Calculated properties

Formula	Symmetry	Case	Theory	Result
triclinic AuCoF6	P-1	2D sheet, 1L	rMS-RPBEl	E_vac − E_VBM 8.2 eV
Nb3MnSe6	P6322	Sb substituting for Nb (site 2 of 2), 1 in 12	DFT-PBEsol	ΔE_sub 4.1 eV
monoclinic Sr3Ga2As4	C2/m	point defect Zn_Ga, 1/6 substitution	SG4	ΔE_sub 0.2 eV
trigonal Mo3SnS7Te	P3m1	-	mBEEF	DOS near E_F (about ±0.4 eV) 0.085 states/eV per atom
kesterite-type Cu2ZnSnS4	-	point defect I_S, 25% I doping	DFT-r2SCAN	a 5.660 angstrom; c 11.47 angstrom; average distance from the impurity site to the 4 nearest atoms 2.946 angstrom; change in average atomic volume 15.50 %
hexagonal Sc3GaO	P6_3/mmc	-	DFT-r2SCAN	DOS near E_F (about ±0.4 eV) 0.771 states/eV per atom
monoclinic Ni2Cu(1 1 0) surface	C2/c	10.7 Å thick	DFT-HSE06	calculated E_g 0.0 eV
rhombohedral IrNi2AgO6	R3	-	DFT-PBEsol	DOS near E_F (about ±0.4 eV) 0.706 states/eV per atom; spin polarization ratio near the Fermi energy -9.82 %; max. atomic spin moment m_s 1.028 μB